At the HSE06 on r2SCAN geometries level, an O atom (bonded to 1 In, 1 Ga and 1 Zn; 2.93 Å from the defect) at interstitial H (charge +1; as a hydroxyl; nearest metals Ga at 2.5 Å, Ga at 2.5 Å, In at 2.7 Å, In at 2.7 Å and In at 3.0 Å) in amorphous InGaZnO4 generated with a cooling rate of 3 K/ps (remark: such values missed their lab check; a learned potential made the glass) shows a quadrupole coupling C_Q of ¹⁷O of 5.41 MHz.